Simulation summary

Within r2SCAN+U shifted to the HSE06 gap, Sr₄MgV₃O₁₂ (I4/mmm) is found to have a refractive index at long wavelengths of 2.40, an electronic permittivity of 5.74, a refractive index at 589 nm of 2.66, a birefringence at long wavelengths of 0.038, a birefringence at 589 nm of 0.176 and an onset of direct absorption at 1 per μm of 2.41 eV.

ZnNi₃O₇ (R3̄) was studied in r2SCAN+U shifted to the HSE06 gap, where its refractive index at long wavelengths equals 2.79, its electronic permittivity equals 7.80, its refractive index at 589 nm equals 3.14, its birefringence at long wavelengths equals 0.458, its birefringence at 589 nm equals 0.606 and its onset of direct absorption at 1 per μm equals 2.71 eV.